{"formula": "KInO2", "sg": "R-3m, rhombohedral", "case": "(10-14) surface plane", "xc": "r2SCAN", "adsorption energy of whole H2O in the try's functional [eV]": -0.88}
{"formula": "Na2ZnNiO4", "sg": "P2/c, monoclinic", "case": "(121) surface plane", "xc": "r2SCAN", "adsorption energy of whole H2O in the try's functional [eV]": -0.84}